Simulation summary

a-InGaZnO4 (low density, 4.75 g/cc), In atom (bonded to 4 O at 2.02 to 2.09 Å), defect-free, melt-quenched sample 7 by r2SCAN (remark: such values missed their lab check, which had only other elements; a learned potential made the glass) -> quadrupole coupling C_Q of ¹¹⁵In 364 MHz, field-gradient asymmetry η 0.10
H-covered 4H-SiC(0001), loss peak (mostly the Si-H stretch of SiH bonded to three C) in the infrared difference spectrum (after less before, reacting groups only, field normal to the surface, 20 cm-1 line width) of the step SiH3(g) + H* → SiH4(g) (at a surface Si atom), 1.0 nm² cell by r2SCAN+rVV10 (remark: the product may have lower forms) -> harmonic wavenumber 2172 cm-1
tetragonal Ti2N (dititanium nitride) in P42/mnm, Cu at the N position, element-rich limits at μi = μi(pure element) or where a vacancy formation energy reaches zero, other compounds neglected by RPBE on r2SCAN geometries (remark: not checked against measurements) -> solution energy (Ti-rich, Cu from bulk Cu) 2.85 eV, solution energy (N-rich, Cu from bulk Cu) 6.40 eV
two-atom system of uncharged Y and In in free space, most stable electronic state found, E = 0 for the dissociated atoms by scalar-relativistic Hartree-Fock (remark: not checked against measurements) -> interaction energy (2.2 Å apart) 3.082 eV, interaction energy (2.4 Å apart) 1.155 eV, interaction energy (2.6 Å apart) 0.032 eV